At the r2SCAN+rVV10 with the gap of HSE06, with independent particles level, monoclinic Al$_2$Cd$_2$Te$_5$ (C2) shows a largest principal static electronic refractive index n(0) of 2.74 and an oscillator energy in the single-oscillator model of refractive index dispersion of 4.6 eV.

According to r2SCAN with the gap of HSE06, with independent particles, trigonal thorium disulfide (ThS$_2$) (P$\bar{3}$m1) has a largest principal static electronic refractive index n(0) of 2.47 and an oscillator energy in the single-oscillator model of refractive index dispersion of 6.3 eV.

At the r2SCAN with the gap of HSE06, with independent particles level, trigonal Al$_2$TeO$_6$ (P$\bar{3}$1m) shows a largest principal static electronic refractive index n(0) of 1.89 and an oscillator energy in the single-oscillator model of refractive index dispersion of 10.8 eV.

According to r2SCAN with the gap of HSE06, with independent particles, monoclinic Sn$_3$TiHf$_2$Ca$_2$O$_{14}$ (Cc) has a largest principal static electronic refractive index n(0) of 2.01 and an oscillator energy in the single-oscillator model of refractive index dispersion of 9.6 eV.

At the r2SCAN with the gap of HSE06, with independent particles level, orthorhombic BeMgGeB$_5$ (Cmce) shows a largest principal static electronic refractive index n(0) of 3.14 and an oscillator energy in the single-oscillator model of refractive index dispersion of 5.1 eV.

According to r2SCAN with the gap of G₀W₀@r2SCAN, with independent particles, Lu2O3 (Ia-3) (gap: G0W0) has a largest principal static electronic refractive index n(0) of 1.90 and an oscillator energy in the single-oscillator model of refractive index dispersion of 11.6 eV.

According to r2SCAN with the gap of HSE06, with independent particles, orthorhombic Ti$_2$LuLiO$_6$ (Pmc2$_1$) has a largest principal static electronic refractive index n(0) of 2.20 and an oscillator energy in the single-oscillator model of refractive index dispersion of 8.2 eV.

At the r2SCAN with the gap of HSE06, with independent particles level, MgBe3SiN4 (P42/m) shows a largest principal static electronic refractive index n(0) of 2.08 and an oscillator energy in the single-oscillator model of refractive index dispersion of 10.3 eV.